[PET-MAD-S 1.6 (machine-learned potential)] SrMgAg2In2 in No. 164, +1.5% [1-100]/[0001] shear strain: lowest q = 0 optical phonon frequency ν_opt (minus sign if imaginary) = 44.42 cm-1
[LDA] Zn5Se2S2Te in Imm2: electron band mass = 0.11 m_e
[DD-RSH-CAM] Ba2Ag2SeTeF2 in No. 99: calculated Eg = 2.8 eV
[HISS] Pb2ZnSnSe4 in P2/m: calculated Eg = 0.0 eV
[r2SCAN] InGaAsSb in No. 25, uniaxial strain ∥ [100]: -3%: a = 4.181 angstrom, cell parameter along the b axis = 4.337 angstrom, unit cell dimension c = 12.46 angstrom, theoretical density = 5.606 g/cc, nearest-neighbor distance averaged over all atoms = 2.604 angstrom, shortest Ga nearest-neighbour distance = 2.494 angstrom
[MACE-MPA-0+D3(BJ) (machine-learned potential)] As2SSe2 in No. 12: E_f = -0.1 eV/atom
[r²SCAN+rVV10] Sn2PtS6 in No. 162: atomic volume = 22 A^3/atom
[r2SCAN] Hg4Zn3Se2Te5 in No. 160, biaxial ε∥ = +2.4%, (11-20) plane (remark: without LO-TO splitting): highest Γ-point phonon frequency = 203 cm-1
[PBEsol] NbMo3V8 in No. 115: electronic DOS in a window of about ±0.4 eV centered on the Fermi energy = 0.739 states/eV per atom, polycrystalline shear modulus in the Voigt-Reuss-Hill approximation = 77.78 GPa, E_VRH = 208.9 GPa, highest zone-center phonon frequency of the computed cell = 431.1 cm-1, NbV2–MoV2 mixing energy (Fd-3m endmembers as reference) = -16.65 meV per atom, Poisson's ratio from the Hill-averaged bulk and shear moduli = 0.343
[PET-OMAD-S (machine-learned potential)] TiV2CN2 in No. 164: polycrystalline shear modulus in the Voigt-Reuss-Hill approximation = 155.6 GPa, E_VRH = 391.5 GPa, elastic constant C11 = 478.1 GPa, elastic constant C12 = 153.0 GPa, elastic constant C13 = 184.7 GPa, elastic constant C33 = 428.8 GPa
[rVV10] Pt2SSeTe2 in R3m: calculated Eg = 0.0 eV
[PET-OMat-S+D3(BJ) (machine-learned potential)] AgSiP in No. 160 (remark: without LO-TO splitting): highest Γ-point phonon frequency = 530 cm-1